Calculated properties

| compound | case | theory | remark | lattice thermal conductivity at 300 K (with only the defect's force-constant change) [W/(m K)] |
|---|---|---|---|---|
| zinc blende silicon carbide | Ta incorporated on the Si sublattice (Ta$_{Si}$), charge +1, no free-carrier scattering, 1e20 defects/cm³ | PBEsol (partly with r2SCAN force constants) + T-matrix and Boltzmann transport | the same calculation in r2SCAN missed its lab check on dopants that give free carriers; the defect's scattering is probably a little low; from a small supercell, whose images affect the defect strongly | 305 |